Simulation summary

Q: What does PW6B95-D3(BJ)//ωB97X-D3(BJ) give for the ligand-exchange pathway from In(CH3)3 + SiF4 to In(CH3)2F + SiF3CH3 in the gas phase (remark: not checked against measurements)?
A: The 298 K reaction enthalpy is 6.0 kJ/mol.

Q: What does r2SCAN-D4//ωB97X-D3(BJ) give for the gas-phase protolysis MoCp2Cl2 + CH3OH → Mo(CH3O)CpCl2 + CpH (remark: the same calculation in ωB97M-V missed its lab check on transition metals' reaction enthalpies)?
A: The 298 K reaction enthalpy is 32.9 kJ/mol.

Task: estimate the r2SCAN-D4//ωB97X-D3(BJ) result for the gas-phase ligand exchange Al(CH3CH(CH3)O)(CH3)2 + SiCl(CH3)3 → Al(CH3)2Cl + Si(CH3)3(OCH(CH3)2) (remark: not checked against measurements).
Answer: 298 K reaction enthalpy -22.2 kJ/mol

Task: estimate the r2SCAN-D4//ωB97X-D3(BJ) result for the ligand-exchange pathway from Mo(CH2CHCH2)4 + SiH2Cl2 to Mo(CH2CHCH2)3Cl + SiH2ClCH2CHCH2 in the gas phase (remark: not checked against measurements).
Answer: 298 K reaction enthalpy 17.2 kJ/mol

Task: estimate the PW6B95-D3(BJ)//ωB97X-D3(BJ) result for the ligand-exchange pathway from MoH2Cl3 + BH3 to MoH3Cl2 + BH2Cl in the gas phase (remark: not checked against measurements).
Answer: 298 K reaction enthalpy 2.9 kJ/mol

Task: estimate the r2SCAN-D4//ωB97X-D3(BJ) result for the gas-phase reaction SiH2FN(CH3)2 + HF → SiHF2N(CH3)2 + H2.
Answer: 298 K reaction enthalpy -153.9 kJ/mol

Task: estimate the PBE0-D3(BJ)//ωB97X-D3(BJ) result for the gas-phase reaction RuCl2(CO)3 + HI → RuClI(CO)3 + HCl (remark: the same calculation in ωB97M-V missed its lab check on transition metals' reaction enthalpies).
Answer: 298 K reaction enthalpy -37.1 kJ/mol

Task: estimate the PW6B95-D3(BJ)//ωB97X-D3(BJ) result for the gas-phase reaction RuOF4 + CH3OH → RuO(CH3O)F3 + HF (remark: the same calculation in ωB97M-V missed its lab check on transition metals' reaction enthalpies).
Answer: 298 K reaction enthalpy -55.5 kJ/mol

Task: estimate the CCSD(T)//ωB97X-D3(BJ) result for the gas-phase reaction SiHCl2I + HI → SiHClI2 + HCl.
Answer: 298 K reaction enthalpy 14.6 kJ/mol

Q: What does r2SCAN-D4//ωB97X-D3(BJ) give for the gas-phase reaction SiF(CH3)3 + HF → SiF2(CH3)2 + CH4?
A: The 298 K reaction enthalpy is -162.9 kJ/mol.

Task: estimate the ωB97M-V//ωB97X-D3(BJ) result for the gas-phase protolysis NbCl5 + CH3CH2OH → Nb(CH3CH2O)Cl4 + HCl (remark: this method missed its lab check on transition metals' reaction enthalpies).
Answer: 298 K reaction enthalpy -46.1 kJ/mol, ΔGr at 1 bar and 100 °C -42.6 kJ/mol, ΔGr at 1 bar and 200 °C -41.0 kJ/mol, ΔGr at 1 bar and 300 °C -39.4 kJ/mol and ΔGr at 1 bar and 400 °C -37.8 kJ/mol

Task: estimate the ωB97M-V//ωB97X-D3(BJ) result for the gas-phase ligand exchange Al(C2H5)3 + SiCl(CH3)3 → Al(C2H5)2Cl + Si(CH2CH3)(CH3)3 (remark: not checked against measurements).
Answer: 298 K reaction enthalpy -67.2 kJ/mol, ΔGr at 1 bar and 100 °C -69.5 kJ/mol, ΔGr at 1 bar and 200 °C -70.2 kJ/mol, ΔGr at 1 bar and 300 °C -70.9 kJ/mol and ΔGr at 1 bar and 400 °C -71.6 kJ/mol

Task: estimate the ωB97M-V//ωB97X-D3(BJ) result for the gas-phase protolysis Ru(CH3O)F4 + CH3OH → Ru(CH3O)2F3 + HF (remark: this method missed its lab check on transition metals' reaction enthalpies; a ground state's spin is unsure).
Answer: 298 K reaction enthalpy -24.4 kJ/mol, ΔGr at 1 bar and 100 °C -10.7 kJ/mol, ΔGr at 1 bar and 200 °C -7.1 kJ/mol, ΔGr at 1 bar and 300 °C -3.6 kJ/mol and ΔGr at 1 bar and 400 °C -0.3 kJ/mol

Task: estimate the PW6B95-D3(BJ)//ωB97X-D3(BJ) result for the gas-phase protolysis Cu(dmap)2 + CH3OH → Cu(CH3O)(dmap) + Hdmap (Hdmap: 1-dimethylamino-2-propanol, dmap: 1-dimethylamino-2-propoxide) (remark: the same calculation in ωB97M-V missed its lab check on transition metals' reaction enthalpies).
Answer: 298 K reaction enthalpy 87.4 kJ/mol

Q: What does PW6B95-D3(BJ)//ωB97X-D3(BJ) give for the gas-phase reaction Ru(dmbd)(CO)2 + Si(CH3)(OSiH3)3 → Ru(Si(OSiH3)3)(dmbd)(CH3)(CO)2 (second reactant: a molecular model of a methyl; surface modeled: a low-k organosilicate; dmbd: 2,3-dimethylbutadiene) (remark: not checked against measurements; the pair has a much lower bound form, so the molecule may stay on the site instead)?
A: The 298 K reaction enthalpy is -3.8 kJ/mol.

Task: estimate the PW6B95-D3(BJ)//ωB97X-D3(BJ) result for the gas-phase addition MoO2Br2 + SiCl(CH3)3 → MoO(Si(CH3)3(O))Br2Cl (remark: not checked against measurements).
Answer: 298 K reaction enthalpy -35.6 kJ/mol